diamond cubic elemental silicon, C-F pair (Cᵢ–Fᵢ), charge 0, Cs symmetry, local vibrational mode: the 3rd highest of 3, mainly a stretch of Si-F; PBEsol at r2SCAN's lattice; harmonic wavenumber (64-site cell, one k-point): 670 cm-1